TPSS run on CuAu-ordered AlGaN2 finished: calculated direct gap Eg,dir = 2.707 eV
LDA (VWN) run on CaPbTi2O6 (space group No. 99) finished: calculated direct gap Eg,dir = 2.701 eV
r²SCAN run on TaVNb2O10 (space group No. 1) finished: calculated direct gap Eg,dir = 1.887 eV
WC run on Pb2SiSe4 (space group No. 14) finished: calculated direct gap Eg,dir = 1.770 eV